| Formula | Space group | Theory | Result |
|---|---|---|---|
| SrIn2UCl8 | Pmmm | r2SCAN+rVV10 | hole effective mass along [100] 0.97 m_e; m*$_h$,∥c 1.5 m_e; m*$_h$,b 4.9 m_e |
| CuTe$_2$I | P2$_1$/c | r2SCAN+rVV10 | m*$_h$,b 1.1 m_e; hole effective mass along a direction 15° from [101] 1.6 m_e; hole effective mass along a direction 9° from [10$\bar{1}$] 2.1 m_e |
| CeGdO$_2$Br$_2$ | P4mm | r2SCAN+rVV10 | in-plane (ab) hole effective mass 27 m_e |
| rubidium ruthenate (Rb$_2$RuO$_4$) | Pnma | r²SCAN | m*$_h$,b 43 m_e |
| (NH$_4$)$_2$OsBr$_6$ | I4/mmm | r2SCAN+rVV10 | in-plane (ab) hole effective mass 1.3 m_e |
| TlAlGeO$_4$ | P31c | r²SCAN | in-plane (ab) hole effective mass 5.3 m_e; m*$_h$,∥c 1.2 m_e |
| C$_{24}$H$_{22}$ClNO$_3$ | P1 | r2SCAN+rVV10 | hole effective mass at 6° from the b axis 16 m_e |
| perovskite lanthanum rhodate | - | r²SCAN | m*$_h$,b 1.4 m_e; m*$_h$,∥c 2.6 m_e; hole effective mass along [100] 3.7 m_e |
| Li$_3$Mg$_2$MoO$_6$ | C2/m | r2SCAN+U | m*$_h$,b 6.5 m_e; hole effective mass at 5° from the normal to the bc plane 18 m_e |
| SrTiSiO$_5$ | C2/c | r²SCAN | hole effective mass at 9° from the normal to the bc plane 1.6 m_e; m* of holes at 9° from the c-axis 3.7 m_e; m*$_h$,b 6.5 m_e |
| Cu$_2$CoBr$_4$ | I$\bar{4}$2m | r2SCAN+U+rVV10 | in-plane (ab) hole effective mass 3.9 m_e; m*$_h$,∥c 8.2 m_e |
| C14H10Cl2N4 | C2/c | r2SCAN+rVV10 | m$_h$* (11° from a) 8.7 m_e; hole effective mass at 11° from the normal to the ab plane 19 m_e; m*$_h$,b 30 m_e |
| Cs$_2$(UO$_2$)$_2$(SeO$_4$)$_3$ | P$\bar{4}$2$_1$m | r²SCAN | in-plane (ab) hole effective mass 25 m_e |
| Sr4TaVO8 | Cmmm | r2SCAN+U | m*$_h$,b 12 m_e; m*$_h$,∥c 24 m_e; hole effective mass along [100] 37 m_e |
| Zr$_4$O$_5$N$_2$ | P1 | r²SCAN | hole effective mass along a direction 3° from [110] 0.56 m_e; hole effective mass at 9° from the normal to the ab plane 2.2 m_e; hole effective mass along a direction 9° from [1$\bar{1}$0] 2.9 m_e |
| HfP$_2$Se$_6$ | R3 | r2SCAN+rVV10 | in-plane (ab) hole effective mass 1.2 m_e; m*$_h$,∥c 6.3 m_e |